Simulation summary

Formula & Case & Method & Remark & Saddle-point energy relative to the isolated reactants [eV] & Reaction energy to the adsorbed products, relative to the separated reactants [eV] & E(separated products) − E(separated reactants) [eV] & Gaseous product desorption energy [eV] \\
\hline
methylated amorphous SiO2 (a model of SiOCH), with 2.8 Si-CH3 and 1.4 OH per nm², carrying the product of O-H* + RuCpEt(CO)2 → O-RuEt(CO)2* + CpH & reaction RuEt(CO)2* + H2 → RuH(CO)2* + C2H6, 1.45 nm² supercell & optB88-vdW//r2SCAN+rVV10 & not checked against measurements; one patch of a glass that a learned potential made; the slab may have a lower form & 0.13 & -0.82 & -0.54 & 0.28 \\